DFT results

compound & space group & system & functional & remark & result \\
\hline
eta2-AlCu & C2/m & biaxial ε∥ = +0.75%, (001) plane & LDA & - & DOS within ~0.2 eV of EF 0.211 states/eV per atom \\
LiOsSb2O6 & R3 & in the LiOsBi2O6 lattice & AM05 & - & DOS within ~0.2 eV of EF 0.538 states/eV per atom \\
Sc5P4S & I4/mmm & at 6 GPa & r²SCAN & - & DOS within ~0.2 eV of EF 0.184 states/eV per atom \\
U2Nb & I4/mmm & - & HSE06 & - & DOS within ~0.2 eV of EF 1.535 states/eV per atom; average vF 2.941 10⁵ m/s \\
Pd2Cu3In3 & P-62m & - & r²SCAN & - & DOS within ~0.2 eV of EF 0.204 states/eV per atom \\
Mo2Ga2C & P6_3/mmc & +0.8% uniaxial deformation along [0001] & LDA & - & DOS within ~0.2 eV of EF 0.413 states/eV per atom \\
RuRhCo6 & Pmm2 & -1% biaxial strain in the (001) plane & PBEsol & - & DOS within ~0.2 eV of EF 1.128 states/eV per atom; spin polarisation in the vicinity of the Fermi level -7.93 %; highest spin moment of any atom 1.621 Bohr magnetons; average in-plane stress (tensile positive) -4.822 GPa \\
SrMoPO2 & P4/mmm & 12 GPa & r²SCAN & - & DOS within ~0.2 eV of EF 0.283 states/eV per atom \\
Fe4Co & C2/m & - & PBEsol & doubtful & DOS within ~0.2 eV of EF 0.795 states/eV per atom \\
TiTaNiCu2 & P4/nmm & biaxial ε∥ = -1.2%, (110) plane & BLYP & - & DOS within ~0.2 eV of EF 0.653 states/eV per atom; E_strained − E_unstrained 3.793 meV atom⁻¹; average in-plane stress (tensile positive) -3.634 GPa \\
Hf2Ti4NiSb & Pm & - & HSE06 & - & DOS within ~0.2 eV of EF 0.637 states/eV per atom \\
TiPtAl2 & P4/mmm & - & LDA & - & DOS within ~0.2 eV of EF 0.366 states/eV per atom; average vF 3.890 10⁵ m/s \\